* YNi2 (Fd-3m): DFT-r2SCAN lowest ω_opt(Γ) (< 0 if imaginary) 128.8 cm⁻¹
* Cu5Ta (P-62m): MACE-MPA-0 (machine-learned potential) lowest ω_opt(Γ) (< 0 if imaginary) 90.80 cm⁻¹